hybrid DFT (HSE06) predicts that CaF10Fe2 in Pc has a calculated E_g of 2.9 eV.